Crystal, Case, Method, Remark, ⁷¹Ga C_Q [MHz], EFG tensor asymmetry
amorphous form of InGaZnO4, "Ga atom (bonded to 4 O; 2.99 Å from the defect) at an O vacancy holding two H (charge +2; as one H on metal and a hydroxyl; the missing O was bonded to 2 In, 1 Ga and 1 Zn; nearest metals In at 2.0 Å, Zn at 2.1 Å, Ga at 2.3 Å, In at 2.8 Å and Zn at 3.2 Å)", r2SCAN, such values missed their lab check; a learned potential made the glass, 20.4, 0.46